Calculated properties

With r2SCAN+rVV10, we obtain for Ag(111) grown on Ge2Sb2Te5(0001), fit 2 a shortest interatomic distance across the interface of 2.79 Å and an interface dipole barrier of 0.457 eV.

Calculations on an Al(110) contact to YNbO4(010) with r2SCAN+rVV10 with HSE06 band edges (remark: this method failed a lab check: a barrier's change between two metals on one substrate) yield an n-type SBH of 0.434 eV and a p-type SBH of 4.75 eV.

With r2SCAN+rVV10, we obtain for Mg(0001) grown on tetragonal PbTiO3(100) a shortest interatomic distance across the interface of 2.00 Å and an interface dipole barrier of 0.332 eV.

With r2SCAN+rVV10, we obtain for Os(0001) grown on VFeSb(110) (remark: this method failed a lab check: work of separation) an ideal work of separation (W_sep) of 4.57 J m⁻².

Calculations on YMg(100) grown on SiTe2(01-11), fit 4 with r2SCAN+rVV10 yield an ideal work of separation (W_sep) of 2.94 J m⁻², a shortest interatomic distance across the interface of 2.89 Å and a Φ(YMg) − Φ(SiTe2) of -1.61 eV.

With r2SCAN+rVV10 with HSE06 band edges, we obtain for Pnma Ca3SiO(110) on P63/mmc MoSe2(0001) a barrier height for holes going from Ca3SiO to MoSe2 of 1.14 eV and a barrier height for electrons going from MoSe2 to Ca3SiO of 0.288 eV.

With r2SCAN+rVV10 with HSE06 band edges, we obtain for tetragonal BaTiO3(110) on Sr3As4(010) a barrier height for holes going from BaTiO3 to Sr3As4 of -3.04 eV and a barrier height for electrons going from Sr3As4 to BaTiO3 of -0.889 eV.

Calculations on the junction between BaTiO3 and Ba0.5Ca0.5TiO3, strained to Ba0.5Ca0.5TiO3 (001) with a dielectric-dependent hybrid + SOC yield a barrier height for holes going from BaTiO3 to Ba0.5Ca0.5TiO3 of 0.111 eV, a calculated band gap of BaTiO3 of 3.20 eV and a calculated band gap of Ba0.5Ca0.5TiO3 of 3.39 eV.

With HSE06 + SOC, we obtain for the junction between In0.1875Al0.125Ga0.6875As and Al0.9375Ga0.0625As, strained to GaAs (001) a barrier height for electrons going from In0.1875Al0.125Ga0.6875As to Al0.9375Ga0.0625As of 0.187 eV, a barrier height for holes going from In0.1875Al0.125Ga0.6875As to Al0.9375Ga0.0625As of 0.552 eV, a calculated band gap of In0.1875Al0.125Ga0.6875As of 1.23 eV and a calculated band gap of Al0.9375Ga0.0625As of 1.97 eV.

Calculations on Er(0001) grown on CdTe(110) with r2SCAN+rVV10 (remark: this method failed a lab check: work of separation) yield an ideal work of separation (W_sep) of 1.84 J m⁻².

Calculations on a NbNi/SiO2 stack with r²SCAN (remark: a learned potential made the glass) yield an effective work function of the metal on the dielectric of 4.10 eV, a workfunction of the detached gate metal of 4.20 eV and an unrelaxed Wad of 1.50 J m⁻².

With HSE06 + SOC, we obtain for AlP0.5625Sb0.4375/MgS0.625Te0.375 on InP(110) a barrier height for holes going from AlP0.5625Sb0.4375 to MgS0.625Te0.375 of 1.16 eV, a calculated band gap of AlP0.5625Sb0.4375 of 1.39 eV and a calculated band gap of MgS0.625Te0.375 of 2.82 eV.

With HSE06 + SOC, we obtain for the junction between Si0.65625Ge0.34375 and Si0.84375Ge0.15625, strained to Si (001) a barrier height for electrons going from Si0.65625Ge0.34375 to Si0.84375Ge0.15625 of -0.0702 eV, a barrier height for holes going from Si0.65625Ge0.34375 to Si0.84375Ge0.15625 of 0.196 eV, a calculated band gap of Si0.65625Ge0.34375 of 0.875 eV and a calculated band gap of Si0.84375Ge0.15625 of 1.00 eV.

Calculations on the NiSi2/InAs(001) contact with r2SCAN with HSE06 band edges (remark: this method failed a lab check: a barrier's change between two contacts on one III–V crystal; this method failed a lab check: a barrier's change between two nitrides or other such compounds on Si or Ge) yield an n-type SBH of -0.466 eV and a p-type SBH of 0.715 eV.

Calculations on the junction between CdTe and CdS0.0625Se0.0625Te0.875, strained to CdTe (001) with HSE06 + SOC yield a barrier height for electrons going from CdTe to CdS0.0625Se0.0625Te0.875 of -0.170 eV, a barrier height for holes going from CdTe to CdS0.0625Se0.0625Te0.875 of 0.0224 eV, a calculated band gap of CdTe of 1.27 eV and a calculated band gap of CdS0.0625Se0.0625Te0.875 of 1.12 eV.

Calculations on Fm-3m Cu(111) on P-3m1 BaMg2As2(0001), fit 2 with r2SCAN+rVV10 yield a shortest interatomic distance across the interface of 2.59 Å and an interface dipole barrier of 1.95 eV.

Calculations on CaGeN2(001) grown on Si3Ge(110) [diamond structure (100)] with r2SCAN+rVV10 yield a shortest interatomic distance across the interface of 1.71 Å and an interface dipole barrier of -0.471 eV.

With r2SCAN+rVV10, we obtain for HfTe2(0001) grown on InSb(110) (remark: this method failed a lab check: work of separation) an ideal work of separation (W_sep) of 0.219 J m⁻².

With r2SCAN+rVV10 with HSE06 band edges, we obtain for an YMg(100) contact to AgLaOS(001), fit 2 (remark: this method failed a lab check: a barrier's change between two metals on one substrate) an n-type SBH of 0.321 eV and a p-type SBH of 2.07 eV.

Calculations on Fm-3m Pd(111) on P63/mmc MoS2(0001) with r2SCAN+rVV10 (remark: this method failed a lab check: work of separation) yield an ideal work of separation (W_sep) of 1.39 J m⁻².

With r2SCAN+rVV10 with HSE06 band edges, we obtain for a Pt2Si(100) contact to hexagonal CuAlO2(10-10) (remark: this method failed a lab check: a barrier's change between two metals on one substrate) an n-type SBH of 1.91 eV and a p-type SBH of 1.59 eV.

Calculations on P4/nmm BaHI(001) on Fd-3m C(100) with r2SCAN+rVV10 yield an ideal work of separation (W_sep) of 0.323 J m⁻² and a shortest interatomic distance across the interface of 2.40 Å.

With r2SCAN+rVV10, we obtain for PtTe2(0001) grown on Cu3AsS4(010) (remark: this method failed a lab check: work of separation) an ideal work of separation (W_sep) of 0.364 J m⁻².

With r2SCAN+rVV10, we obtain for Sr3Sn2O7(100) grown on Ge(100) an ideal work of separation (W_sep) of 0.971 J m⁻², a shortest interatomic distance across the interface of 2.01 Å and an interface dipole barrier of -3.59 eV.